{"formula": "tetragonal MgLaRhSi2(100) surface", "sg": "I-4m2", "case": "4.1 Å film", "xc": "HSE06", "remark": "doubtful: it includes the strain energy of another functional's geometry", "γ_surf [J/m²]": 1.27}
{"formula": "tetragonal Hf5Ru4Zn(110) surface", "sg": "P4/mmm", "case": "9.1 Å film", "xc": "r2SCAN", "γ_surf [J/m²]": 2.31}
{"formula": "GaAlAsSb", "sg": "Pmm2", "case": "(100) surface, 10.5 Å film", "xc": "WC", "remark": "doubtful: it includes the strain energy of another functional's geometry", "γ_surf [J/m²]": 0.69}
{"formula": "tetragonal K2MgGeS4(100) surface", "sg": "I-42m", "case": "3.8 Å film", "xc": "mBEEF", "remark": "doubtful: it includes the strain energy of another functional's geometry", "γ_surf [J/m²]": 0.26}
{"formula": "orthorhombic CaPd2Sb(001) surface", "sg": "Pnma", "case": "9.1 Å film", "xc": "r2SCAN", "γ_surf [J/m²]": 1.02}
{"formula": "MgScHf", "sg": "P4/nmm", "case": "(100) surface, 11.1 Å film", "xc": "HSE06", "remark": "doubtful: it includes the strain energy of another functional's geometry", "γ_surf [J/m²]": 1.38}
{"formula": "tetragonal Ba4Bi2O(100) surface", "sg": "I4mm", "case": "10.4 Å film", "xc": "r2SCAN", "γ_surf [J/m²]": 0.56}
{"formula": "cubic AcSCl(110) surface", "sg": "F-43m", "case": "17.2 Å film", "xc": "r2SCAN+rVV10", "γ_surf [J/m²]": 0.63}
{"formula": "orthorhombic Lu2Pt(010) surface", "sg": "Pnma", "case": "9.2 Å film", "xc": "vdW-DF-C09", "remark": "doubtful: it includes the strain energy of another functional's geometry", "γ_surf [J/m²]": 1.59}
{"formula": "Sr5S4Se", "sg": "C2/m", "case": "(100) surface, 12.3 Å film", "xc": "MACE-MPA-0 (machine-learned potential)", "γ_surf [J/m²]": 1.04}
{"formula": "FeTi2Si2", "sg": "P4/mbm", "case": "(100) surface, 12.0 Å film", "xc": "r2SCAN", "remark": "doubtful", "γ_surf [J/m²]": 2.41}
{"formula": "tetragonal Mg4NbPd5(110) surface", "sg": "P4/mmm", "case": "8.3 Å film", "xc": "PBEsol", "γ_surf [J/m²]": 1.51}
{"formula": "orthorhombic MnFe2Ni3(010) surface", "sg": "Amm2", "case": "3.4 Å film", "xc": "BEEF-vdW", "remark": "doubtful: it includes the strain energy of another functional's geometry", "γ_surf [J/m²]": 1.99}
{"formula": "La6PAs5", "sg": "C2/m", "case": "(010) surface, 12.9 Å film", "xc": "r2SCAN", "γ_surf [J/m²]": 1.19}
{"formula": "trigonal Pb2CdSeTe2(11-20) surface", "sg": "P3m1", "case": "8.7 Å film", "xc": "r2SCAN", "γ_surf [J/m²]": 0.20}
{"formula": "orthorhombic Sc2ZnN(001) surface", "sg": "Cmcm", "case": "8.8 Å film", "xc": "r2SCAN+D3(BJ)", "γ_surf [J/m²]": 1.76}